Calculations on Pb₂Ag₂SeTeF₂ (P4mm) with DFT (r2SCAN) (remark: without LO-TO splitting) yield a highest zone-center phonon frequency of 243 cm-1.